Simulation summary

## (010) In2B2PAs3 surface (Cm, No. 8), t_film = 3.7 Å
r2SCAN+D3(BJ)-ATM results
electron affinity (EA): 4.0 eV

## (100) Cd2SnSiP4 surface (I-4, No. 82), t_film = 11.5 Å
MS1 results
computed VBM–CBM gap: 1.2 eV

## Ga5Al3N4P4 (R3m), neutral O interstitial, 48-atom cell, from the pure elements
r²SCAN results
E_f: -2.3 eV

## CsAgZrF6 (P312), neutral O interstitial, 27-atom cell
GGA-PBEsol results
total magnetic moment per cell: 2 Bohr magnetons
max. atomic spin moment m_s: 0.913 Bohr magnetons

## (11-20) Zr6InC surface (R-3, No. 148), t_film = 12.8 Å
HSE results
remark: doubtful: it includes the strain energy of another functional's geometry
surface formation energy: 1.8 J m⁻²

## (11-20) BaSrTe2 surface (R3m, No. 160), t_film = 7.0 Å
r2SCAN+D4 results
IP: 4.2 eV

## (10-10) Sc3Pd2In3 surface (P-62m, No. 189), t_film = 12.8 Å
HISS results
density of states within about 0.2 eV of the Fermi energy: 0.559 states/eV per atom

## orthorhombic perovskite zinc metagermanate, P substitutional on O (4-fold site), site fraction 1/24
GGA-PBEsol results
substitution energy: 6.2 eV

## ZrAuGe2 (P4/nmm, No. 129), Al substitutional on Ge (next to 4 Ge and 4 Zr), site fraction 1/16
r²SCAN results
density of states within about 0.4 eV of the Fermi energy: 0.422 states/eV per atom

## GaAlSb2 (Pca21), Sn substituting for Ga, 1 in 8
HSE results
computed E_gap (HOMO-LUMO): 0.000 eV

## Mg3Pd4Al (I4/mmm, No. 139), neutral Pd on the Mg site (14-fold site), 32 atoms per supercell
r2SCAN+rVV10 results
density of states within about 0.4 eV of the Fermi energy: 0.358 states/eV per atom

## (10-11) D019 Ti3Sn surface, t_film = 10.3 Å
SevenNet-l3i5 (machine-learned potential) results
surface formation energy: 1.4 J m⁻²

## TaIr (Pmma), V substituting for Ir (site 1 of 2), 1 in 12
DFT-LDA results
density of states within about 0.4 eV of the Fermi energy: 0.811 states/eV per atom

## Ag2Cu7 (Immm, No. 71)
EAM (force field) results
K_0: 132 GPa

## Ba3OsRu2Rh3P6 (F222, No. 22)
r2SCAN+SOC results
heat of formation: -1.1 eV per atom

## Sc4PdIn3 (P4/mmm), (110) surface, 9.3 Å film
HSEsol results
density of states within about 0.2 eV of the Fermi energy: 0.500 states/eV per atom

## La6Ir2CoAu (R3), Pd substituting for Au, 1 in 4
AM05 results
density of states within about 0.4 eV of the Fermi energy: 0.773 states/eV per atom

## (001) CsAgS3 surface (C2/c, No. 15), t_film = 10.3 Å
SCAN+rVV10 results
computed direct band gap: 1.960 eV

## (110) VWCr2 surface (Fm-3m, No. 225), t_film = 8.3 Å
MVS results
computed VBM–CBM gap: 0.0 eV

## Fe2CrCSn (P4/mmm, No. 123)
mBEEF results
density of states within about 0.4 eV of the Fermi energy: 0.665 states/eV per atom
spin polarisation near the Fermi level: -24.69 %
max. atomic spin moment m_s: 2.623 Bohr magnetons

## TaNb2WC4 (R3m)
GGA-PBEsol results
remark: without LO-TO splitting
highest Γ-point phonon frequency: 679 cm-1

## Cu2GeS2Te (Imm2, No. 44)
r²SCAN results
computed largest gap near E_F: 0.335 eV
computed E_gap (HOMO-LUMO): 0.335 eV

## stannite Cu2HgSnSe4 (I-42m), Te substituting for Se, 1 in 16
HSE results
computed largest gap near E_F: 0.359 eV
computed E_gap (HOMO-LUMO): 0.359 eV
expt.: undoped Cu2HgSnSe4 (tetragonal, I-42m): band gap = 0.17 eV

## Cs4K4TeSe3 (I4mm, No. 107)
GGA-PBEsol results
K_0: 15 GPa